DFT results

With HISS, we obtain for O-site C with added H close to the a-Al2O3/a-InGa3Zn2O8 interface (1.0 Å into the amorphous InGa3Zn2O8 from interface 1) (remark: one site in one model; one charge is only metastable; the passivant doesn't stay bonded at the defect; includes a wider rearrangement of the stack; an unsure charge correction; its depth differs with its charge; the same calculation in HSE06 missed its lab check) a +7/+6 CTL referenced to the VBM of amorphous InGa3Zn2O8 of 5.28 eV.
Calculations on O interstitial near the amorphous HfO2/amorphous InGa3Zn2O8 interface (3.4 Å into the amorphous HfO2 from interface 2, bonded to 2 Hf + 1 O at charge +2, bonded to 3 Hf at charge -2) with HISS (remark: one site in one model; a metastable level in HSE06; includes a wider rearrangement of the stack; not converged with the cell's size; the same calculation in HSE06 missed its lab check) yield a +1/0 CTL referenced to the VBM of amorphous InGa3Zn2O8 of 2.27 eV.